DFT results

Fe₂GeMn₂SiV₂ (P4̄m2, no. 115) by r²SCAN → elastic stiffness C11 479 GPa, elastic stiffness C12 160 GPa, elastic stiffness C13 162 GPa, elastic stiffness C33 477 GPa, elastic stiffness C44 160 GPa, elastic stiffness C66 159 GPa
Br₂ClSc (C2/m, no. 12) by r²SCAN+rVV10 → elastic stiffness C46 -1.1 GPa
CoO₈P₂V (P2₁/m, no. 11) by r²SCAN+U → elastic stiffness C44 49.3 GPa, elastic stiffness C55 46.5 GPa, elastic stiffness C66 42.0 GPa, elastic stiffness C15 -12.5 GPa, elastic stiffness C25 -0.6 GPa, elastic stiffness C35 -27.5 GPa
BaYCuCoO5 (P4mm) by r²SCAN+U → elastic stiffness C11 264 GPa, elastic stiffness C12 166 GPa, elastic stiffness C13 69.6 GPa, elastic stiffness C33 128 GPa, elastic stiffness C44 51.1 GPa, elastic stiffness C66 127 GPa